Calculated properties

Crystal, Case, Theory, Remark, Result
amorphous indium gallium zinc oxide with an atomic ratio of In:Ga:Zn = 3:2:1, "In atom (neighbours O at 2.05, 2.06, 2.15, 2.18 and 2.28 Å; nearest metal Ga at 2.86 Å; 2.43 Å from the defect) at an O vacancy (charge +2; the missing O was bonded to 4 In; nearest metals In at 2.3 Å, In at 2.4 Å, In at 2.6 Å, In at 2.7 Å and Ga at 3.3 Å)", DFT-r2SCAN, "not checked against measurements; a learned potential made the glass; the structure isn't a minimum in HSE06; without the cell's charged background, about 0.2 eV higher per unit of positive charge; with the core hole its sign may differ", initial-state In 1s binding-energy shift (relative to its element's mean in the defect-free film) 0.58 eV; initial-state In 1s binding-energy shift (relative to the same atom without the defect) 0.41 eV
amorphous indium gallium zinc oxide with an atomic ratio of In:Ga:Zn = 4:1:1, "In atom (neighbours O at 2.04, 2.04, 2.07, 2.33 and 2.48 Å; nearest metal In at 3.25 Å; 2.59 Å from the defect) at an O vacancy (charge +2; the missing O was bonded to 4 In; nearest metals In at 2.0 Å, In at 2.6 Å, In at 2.6 Å, In at 2.7 Å and In at 3.6 Å)", DFT-r2SCAN, "not checked against measurements; a learned potential made the glass; includes a lasting rearrangement of the glass; without the cell's charged background, about 0.2 eV higher per unit of positive charge; with the core hole its sign may differ", initial-state In 1s binding-energy shift (relative to its element's mean in the defect-free film) 0.50 eV; initial-state In 1s binding-energy shift (relative to the same atom without the defect) 0.45 eV
a-In-Ga-O (cation ratio In:Ga = 1:1), "In atom (bonded to 5 O; 3.81 Å from the defect) at an O vacancy (charge 0; the missing O was bonded to 1 In and 2 Ga; nearest metals Ga at 1.4 Å, In at 1.9 Å, Ga at 2.2 Å, In at 3.6 Å and Ga at 3.7 Å)", DFT-r2SCAN, not checked against measurements; a learned potential made the glass; with the core hole its sign may differ, initial-state In 1s binding-energy shift (relative to its element's mean in the defect-free film) -0.13 eV; initial-state In 1s binding-energy shift (relative to the same atom without the defect) 0.07 eV
amorphous indium gallium zinc oxide with an atomic ratio of In:Ga:Zn = 2:3:1, "In atom (bonded to 6 O; 3.58 Å from the defect) at an O vacancy (charge 0; the missing O was bonded to 1 In and 2 Ga; nearest metals In at 1.6 Å, Ga at 1.8 Å, Ga at 2.1 Å, In at 2.9 Å and In at 3.6 Å)", DFT-r2SCAN, not checked against measurements; a learned potential made the glass; with the core hole its sign may differ, initial-state In 1s binding-energy shift (relative to its element's mean in the defect-free film) 0.19 eV; initial-state In 1s binding-energy shift (relative to the same atom without the defect) -0.07 eV
a-In2O3, "In atom (bonded to 6 O; 2.83 Å from the defect) at interstitial H (charge -1; as a hydroxyl; nearest metals In at 2.6 Å, In at 2.7 Å, In at 2.8 Å, In at 2.8 Å and In at 2.9 Å)", DFT-r2SCAN, "not checked against measurements; a learned potential made the glass; metals trap two of the electrons, and in HSE06 such forms are almost never as stable as charge +1; includes a lasting rearrangement of the glass; without the cell's charged background, about 0.2 eV higher per unit of positive charge; with the core hole its sign may differ", initial-state In 1s binding-energy shift (relative to its element's mean in the defect-free film) 0.28 eV; initial-state In 1s binding-energy shift (relative to the same atom without the defect) 0.16 eV
amorphous In-Ga-Zn oxide (In:Ga:Zn = 1:3:6), "In atom (neighbours O at 2.08, 2.10, 2.14, 2.27 and 2.36 Å; nearest metal Zn at 3.00 Å), defect-free, quenched sample 6", DFT-r2SCAN, not checked against measurements; a learned potential made the glass, initial-state In 1s binding-energy shift (relative to its element's mean in the defect-free film) 0.45 eV
a-In-Zn-O (cation ratio In:Zn = 1:3), "In atom (bonded to 6 O; to 5 O without the defect; 3.31 Å from the defect) at an O vacancy with one H 3.7 Å away (charge -1; as H on metal; the missing O was bonded to 4 Zn; the metals nearest to the vacant site are Zn at 1.3 Å, Zn at 1.7 Å, Zn at 1.7 Å, Zn at 2.8 Å and In at 3.3 Å)", DFT-r2SCAN, "not checked against measurements; a learned potential made the glass; it may ionize in a larger cell; metals trap two of the electrons, and in HSE06 such forms are almost never as stable as charge +1; includes a lasting rearrangement of the glass; without the cell's charged background, about 0.2 eV higher per unit of positive charge; with the core hole its sign may differ", initial-state In 1s binding-energy shift (relative to its element's mean in the defect-free film) 0.01 eV; initial-state In 1s binding-energy shift (relative to the same atom without the defect) -0.04 eV
amorphous In-Ga oxide (In:Ga = 2:1), "In atom (bonded to 5 O; 2.29 Å from the defect) at an O vacancy (charge +2; the missing O was bonded to 3 In; nearest metals In at 2.3 Å, In at 2.6 Å, Ga at 2.9 Å, In at 3.3 Å and Ga at 3.4 Å)", DFT-r2SCAN, "not checked against measurements; a learned potential made the glass; without the cell's charged background, about 0.2 eV higher per unit of positive charge; with the core hole its sign may differ", initial-state In 1s binding-energy shift (relative to its element's mean in the defect-free film) 0.26 eV; initial-state In 1s binding-energy shift (relative to the same atom without the defect) 0.31 eV
amorphous indium gallium zinc oxide with an atomic ratio of In:Ga:Zn = 1:4:1, "In atom (bonded to 5 O; 3.57 Å from the defect) at interstitial H (charge -1; as H on metal; nearest metals In at 1.8 Å, In at 3.0 Å, Ga at 3.1 Å, Ga at 3.2 Å and Ga at 3.2 Å)", DFT-r2SCAN, "not checked against measurements; a learned potential made the glass; usually not the lowest form at this charge; includes a lasting rearrangement of the glass; without the cell's charged background, about 0.2 eV higher per unit of positive charge; with the core hole its sign may differ", initial-state In 1s binding-energy shift (relative to its element's mean in the defect-free film) 0.36 eV; initial-state In 1s binding-energy shift (relative to the same atom without the defect) -0.23 eV
amorphous In-Zn oxide (In:Zn = 1:2), "In atom (bonded to 6 O; to 5 O without the defect; 3.85 Å from the defect) at interstitial H (charge -1; as a hydroxyl; nearest metals Zn at 2.4 Å, Zn at 2.4 Å, Zn at 2.4 Å, Zn at 2.4 Å and In at 2.5 Å)", DFT-r2SCAN, "not checked against measurements; a learned potential made the glass; it may ionize in a larger cell; metals trap two of the electrons, and in HSE06 such forms are almost never as stable as charge +1; without the cell's charged background, about 0.2 eV higher per unit of positive charge; with the core hole its sign may differ", initial-state In 1s binding-energy shift (relative to its element's mean in the defect-free film) -0.55 eV; initial-state In 1s binding-energy shift (relative to the same atom without the defect) -0.18 eV
amorphous indium gallium zinc oxide with an atomic ratio of In:Ga:Zn = 10:1:1, "In atom (neighbours O at 2.09, 2.15, 2.16 and 2.21 Å; H at 1.74 Å; nearest metal Zn at 3.12 Å; 1.74 Å from the defect) at an O vacancy holding one H (charge -1; as H on metal; the missing O was bonded to 4 In; nearest metals In at 2.0 Å, In at 2.0 Å, In at 2.5 Å, In at 2.5 Å and Zn at 3.4 Å)", DFT-r2SCAN, "not checked against measurements; a learned potential made the glass; it may ionize in a larger cell; metals trap two of the electrons, and in HSE06 such forms are almost never as stable as charge +1; without the cell's charged background, about 0.2 eV higher per unit of positive charge; with the core hole its sign may differ", initial-state In 1s binding-energy shift (relative to its element's mean in the defect-free film) -0.20 eV; initial-state In 1s binding-energy shift (relative to the same atom without the defect) -0.55 eV
a-In-Zn-O (cation ratio In:Zn = 2:1), "In atom (neighbours O at 2.01, 2.10, 2.11 and 2.13 Å; nearest metal In at 3.19 Å; 2.47 Å from the defect) at an O vacancy (charge +2; the missing O was bonded to 4 In; nearest metals In at 2.3 Å, In at 2.4 Å, In at 2.5 Å, In at 2.8 Å and Zn at 3.4 Å)", DFT-r2SCAN, "not checked against measurements; a learned potential made the glass; without the cell's charged background, about 0.2 eV higher per unit of positive charge; with the core hole its sign may differ", initial-state In 1s binding-energy shift (relative to its element's mean in the defect-free film) 0.66 eV; initial-state In 1s binding-energy shift (relative to the same atom without the defect) 0.64 eV
amorphous indium gallium zinc oxide with an atomic ratio of In:Ga:Zn = 3:1:1, "In atom (bonded to 5 O; to 6 O without the defect; 2.50 Å from the defect) at an O vacancy (charge +2; the missing O was bonded to 2 In, 1 Ga and 1 Zn; nearest metals Zn at 2.3 Å, In at 2.5 Å, In at 2.7 Å, Ga at 2.9 Å and In at 3.1 Å)", DFT-r2SCAN, "not checked against measurements; a learned potential made the glass; without the cell's charged background, about 0.2 eV higher per unit of positive charge; with the core hole its sign may differ", initial-state In 1s binding-energy shift (relative to its element's mean in the defect-free film) -0.06 eV; initial-state In 1s binding-energy shift (relative to the same atom without the defect) 0.24 eV
amorphous indium gallium zinc oxide with an atomic ratio of In:Ga:Zn = 2:1:3, "In atom (bonded to 5 O; to 6 O without the defect; 2.33 Å from the defect) at an O vacancy holding one H (charge -1; as H on metal; the missing O was bonded to 1 In, 1 Ga and 1 Zn; nearest metals Zn at 1.7 Å, Ga at 1.7 Å, In at 2.3 Å, In at 2.8 Å and Zn at 3.2 Å)", DFT-r2SCAN, "not checked against measurements; a learned potential made the glass; it may ionize in a larger cell; metals trap two of the electrons, and in HSE06 such forms are almost never as stable as charge +1; without the cell's charged background, about 0.2 eV higher per unit of positive charge; with the core hole its sign may differ", initial-state In 1s binding-energy shift (relative to its element's mean in the defect-free film) 0.48 eV; initial-state In 1s binding-energy shift (relative to the same atom without the defect) 0.41 eV
amorphous indium gallium zinc oxide with an atomic ratio of In:Ga:Zn = 5:1:6, "In atom (bonded to 6 O; 3.44 Å from the defect) at an O vacancy (charge +2; the missing O was bonded to 2 In and 2 Zn; nearest metals In at 2.2 Å, Zn at 2.5 Å, Zn at 2.5 Å, Zn at 2.9 Å and Zn at 3.2 Å)", DFT-r2SCAN, "not checked against measurements; a learned potential made the glass; includes a lasting rearrangement of the glass; without the cell's charged background, about 0.2 eV higher per unit of positive charge; with the core hole its sign may differ", initial-state In 1s binding-energy shift (relative to its element's mean in the defect-free film) -0.16 eV; initial-state In 1s binding-energy shift (relative to the same atom without the defect) 0.05 eV
"a-InGaZnO4 (low density, 4.75 g/cc)", "In atom (with a share of the trapped electrons; neighbours O at 2.07, 2.30 and 2.31 Å; nearest metal In at 2.80 Å; 1.41 Å from the defect) at an O vacancy with one H 3.0 Å away (charge -1; as H on metal; the missing O was bonded to 2 In and 1 Zn; the metals nearest to the vacant site are In at 1.4 Å, In at 2.4 Å, Zn at 2.6 Å, Ga at 3.1 Å and In at 3.7 Å)", DFT-r2SCAN, "not checked against measurements; a learned potential made the glass; metals trap two of the electrons, and in HSE06 such forms are almost never as stable as charge +1; without the cell's charged background, about 0.2 eV higher per unit of positive charge; with the core hole its sign may differ", initial-state In 1s binding-energy shift (relative to its element's mean in the defect-free film) 0.23 eV; initial-state In 1s binding-energy shift (relative to the same atom without the defect) -0.02 eV
amorphous indium gallium zinc oxide with an atomic ratio of In:Ga:Zn = 1:2:1, "In atom (bonded to 6 O; to 5 O without the defect; 3.18 Å from the defect) at interstitial H (charge -1; as a hydroxyl; nearest metals In at 2.7 Å, In at 2.9 Å, Ga at 3.1 Å, Ga at 3.2 Å and In at 3.2 Å)", DFT-r2SCAN, "not checked against measurements; a learned potential made the glass; metals trap two of the electrons, and in HSE06 such forms are almost never as stable as charge +1; includes a lasting rearrangement of the glass; without the cell's charged background, about 0.2 eV higher per unit of positive charge; with the core hole its sign may differ", initial-state In 1s binding-energy shift (relative to its element's mean in the defect-free film) -0.22 eV; initial-state In 1s binding-energy shift (relative to the same atom without the defect) -0.05 eV
a-In-Ga-O (cation ratio In:Ga = 3:1), "In atom (neighbours O at 2.01, 2.12, 2.16 and 2.23 Å; H at 1.84 Å; nearest metal In at 3.29 Å; 1.84 Å from the defect) at an O vacancy holding two H (charge 0; as two H on metals; the missing O was bonded to 4 In; nearest metals In at 2.2 Å, In at 2.2 Å, In at 2.2 Å, In at 2.4 Å and In at 3.7 Å)", DFT-r2SCAN, not checked against measurements; a learned potential made the glass; with the core hole its sign may differ, initial-state In 1s binding-energy shift (relative to its element's mean in the defect-free film) 0.27 eV; initial-state In 1s binding-energy shift (relative to the same atom without the defect) 0.16 eV
amorphous indium gallium zinc oxide with an atomic ratio of In:Ga:Zn = 1:1:2, "In atom (bonded to 4 O and 1 H; to 4 O without the defect; 2.21 Å from the defect) at interstitial H (charge -1; as H on metal; nearest metals Ga at 1.6 Å, In at 2.2 Å, Zn at 2.6 Å, Zn at 2.7 Å and Ga at 3.6 Å)", DFT-r2SCAN, "not checked against measurements; a learned potential made the glass; usually not the lowest form at this charge; includes a lasting rearrangement of the glass; without the cell's charged background, about 0.2 eV higher per unit of positive charge; with the core hole its sign may differ", initial-state In 1s binding-energy shift (relative to its element's mean in the defect-free film) 0.32 eV; initial-state In 1s binding-energy shift (relative to the same atom without the defect) -0.12 eV
amorphous indium gallium zinc oxide with an atomic ratio of In:Ga:Zn = 3:1:2, "In atom (bonded to 5 O; to 6 O without the defect; 2.46 Å from the defect) at an O vacancy (charge +2; the missing O was bonded to 4 In; nearest metals In at 2.3 Å, In at 2.4 Å, In at 2.5 Å, In at 2.6 Å and Ga at 3.5 Å)", DFT-r2SCAN, "not checked against measurements; a learned potential made the glass; without the cell's charged background, about 0.2 eV higher per unit of positive charge; with the core hole its sign may differ", initial-state In 1s binding-energy shift (relative to its element's mean in the defect-free film) 0.47 eV; initial-state In 1s binding-energy shift (relative to the same atom without the defect) 0.41 eV
a-In-Zn-O (cation ratio In:Zn = 1:1), "In atom (neighbours O at 2.09, 2.15, 2.18, 2.23 and 2.55 Å; H at 1.82 Å; nearest metal Zn at 2.80 Å; 1.82 Å from the defect) at an O vacancy with one H 3.4 Å away (charge -1; as H on metal; the missing O was bonded to 3 In and 1 Zn; the metals nearest to the vacant site are Zn at 1.6 Å, In at 1.9 Å, In at 1.9 Å, In at 2.8 Å and In at 3.4 Å)", DFT-r2SCAN, "not checked against measurements; a learned potential made the glass; it may ionize in a larger cell; metals trap two of the electrons, and in HSE06 such forms are almost never as stable as charge +1; without the cell's charged background, about 0.2 eV higher per unit of positive charge; with the core hole its sign may differ", initial-state In 1s binding-energy shift (relative to its element's mean in the defect-free film) 0.10 eV; initial-state In 1s binding-energy shift (relative to the same atom without the defect) 0.12 eV
amorphous In-Ga-Zn oxide (In:Ga:Zn = 2:1:2), "In atom (bonded to 4 O; 3.77 Å from the defect) at an O vacancy with one H 2.2 Å away (charge -1; as H on metal; the missing O was bonded to 1 In and 3 Zn; the metals nearest to the vacant site are Zn at 1.5 Å, In at 1.9 Å, Zn at 2.4 Å, Zn at 2.5 Å and Zn at 3.7 Å)", DFT-r2SCAN, "not checked against measurements; a learned potential made the glass; metals trap two of the electrons, and in HSE06 such forms are almost never as stable as charge +1; without the cell's charged background, about 0.2 eV higher per unit of positive charge; with the core hole its sign may differ", initial-state In 1s binding-energy shift (relative to its element's mean in the defect-free film) 0.34 eV; initial-state In 1s binding-energy shift (relative to the same atom without the defect) -0.07 eV
a-In-Zn-O (cation ratio In:Zn = 5:1), "In atom (bonded to 5 O; 3.93 Å from the defect) at an O vacancy holding two H (charge +2; as one H on metal and a hydroxyl; the missing O was bonded to 2 In and 1 Zn; nearest metals Zn at 1.9 Å, In at 2.3 Å, In at 2.5 Å, Zn at 2.7 Å and In at 3.4 Å)", DFT-r2SCAN, "not checked against measurements; a learned potential made the glass; without the cell's charged background, about 0.2 eV higher per unit of positive charge; with the core hole its sign may differ", initial-state In 1s binding-energy shift (relative to its element's mean in the defect-free film) -0.14 eV; initial-state In 1s binding-energy shift (relative to the same atom without the defect) -0.02 eV
amorphous indium gallium zinc oxide with an atomic ratio of In:Ga:Zn = 2:1:1, "In atom (bonded to 5 O; to 6 O without the defect; 3.70 Å from the defect) at an O vacancy holding two H (charge +2; as one H on metal and a hydroxyl; the missing O was bonded to 1 In, 2 Ga and 1 Zn; nearest metals Ga at 1.7 Å, Zn at 2.0 Å, In at 2.2 Å, Ga at 2.9 Å and In at 3.8 Å)", DFT-r2SCAN, "not checked against measurements; a learned potential made the glass; without the cell's charged background, about 0.2 eV higher per unit of positive charge; with the core hole its sign may differ", initial-state In 1s binding-energy shift (relative to its element's mean in the defect-free film) 0.35 eV; initial-state In 1s binding-energy shift (relative to the same atom without the defect) 0.18 eV
a-In-Zn-O (cation ratio In:Zn = 1:5), "In atom (bonded to 5 O; 3.65 Å from the defect) at an O vacancy holding two H (charge +2; as one H on metal and a hydroxyl; the missing O was bonded to 2 In and 2 Zn; nearest metals Zn at 1.8 Å, In at 2.4 Å, In at 2.4 Å, Zn at 2.8 Å and Zn at 3.6 Å)", DFT-r2SCAN, "not checked against measurements; a learned potential made the glass; without the cell's charged background, about 0.2 eV higher per unit of positive charge; with the core hole its sign may differ", initial-state In 1s binding-energy shift (relative to its element's mean in the defect-free film) 0.23 eV; initial-state In 1s binding-energy shift (relative to the same atom without the defect) -0.03 eV
a-In-Ga-O (cation ratio In:Ga = 1:2), "In atom (bonded to 7 O; 3.41 Å from the defect) at an O vacancy holding one H (charge +1; as H on metal; the missing O was bonded to 2 Ga; nearest metals Ga at 1.8 Å, Ga at 2.0 Å, Ga at 2.7 Å, In at 3.3 Å and In at 3.6 Å)", DFT-r2SCAN, "not checked against measurements; a learned potential made the glass; without the cell's charged background, about 0.2 eV higher per unit of positive charge; with the core hole its sign may differ", initial-state In 1s binding-energy shift (relative to its element's mean in the defect-free film) -0.07 eV; initial-state In 1s binding-energy shift (relative to the same atom without the defect) 0.05 eV